| formula | theory | remark | result |
|---|---|---|---|
| a single Mn adatom at a close-packed step of Cu(100) | transition-state theory on r²SCAN+rVV10 | this method missed its lab check on barriers; the prefactor is assumed, and may be tenfold off | push-out rate per path for descending the step at 25 °C 960 s⁻¹; push-out rate per path for descending the step at 100 °C 80000 s⁻¹; push-out rate per path for descending the step at 250 °C 1.2e+07 s⁻¹; push-out rate per path for descending the step at 400 °C 2e+08 s⁻¹ |
| Rh/Rh(111), single adatom at an A-type step with alternating Rh and Ti edge atoms | transition-state theory on RPBE with PBEsol's prefactor | the same calculation in r2SCAN+rVV10 missed its lab check on barriers; the added element's arrangement is assumed; the prefactor is assumed, and may be tenfold off | push-out rate per path for descending the step at 25 °C 1.4e+10 s⁻¹; push-out rate per path for descending the step at 100 °C 3.9e+10 s⁻¹ |
| a single Ir adatom at a B step (with a triangular microfacet), with Mg in every second site of its edge, of Ir(111) | transition-state theory on RPBE with r²SCAN+rVV10's prefactor | the same calculation in r2SCAN+rVV10 missed its lab check on barriers; the adatom is metastable, as it's lower once it enters or rearranges the surface; the added element's arrangement is assumed; the prefactor is assumed, and may be tenfold off | push-out rate per path for descending the step at 25 °C 91000 s⁻¹; push-out rate per path for descending the step at 100 °C 2.8e+06 s⁻¹; push-out rate per path for descending the step at 250 °C 1.4e+08 s⁻¹; push-out rate per path for descending the step at 400 °C 1.2e+09 s⁻¹ |
| single Ru adatom at the triangular-microfacet B-type step edge of Ru(0001), Ge-substituted at every third edge site | transition-state theory on RPBE with PBEsol's prefactor | the same calculation in r2SCAN+rVV10 missed its lab check on barriers; the adatom is metastable, as it's lower once it enters or rearranges the surface; functionals disagree on its spin; the added element's arrangement is assumed; the prefactor is assumed, and may be tenfold off | push-out rate per path for descending the step at 25 °C 1e+11 s⁻¹ |
| Mo adatom at a close-packed step on Mo(110) with Cu at alternate step-edge sites | transition-state theory on RPBE with r²SCAN+rVV10's prefactor | the same calculation in r2SCAN+rVV10 missed its lab check on barriers; the adatom is metastable, as it's lower once it enters or rearranges the surface; the added element's arrangement is assumed; the prefactor is assumed, and may be tenfold off | push-out rate per path for descending the step at 25 °C 18000 s⁻¹; push-out rate per path for descending the step at 100 °C 750000 s⁻¹; push-out rate per path for descending the step at 250 °C 5.2e+07 s⁻¹; push-out rate per path for descending the step at 400 °C 5.5e+08 s⁻¹ |